Computed values

Within HSE06, Ba2SrHf2TiO9 in Cmmm (remark: doubtful: it includes the strain energy of another functional's geometry) is found to have an energy of mixing from Ba2SrTi3O9 and Ba2SrHf3O9 in the Cmmm structure of 3.865 meV/atom.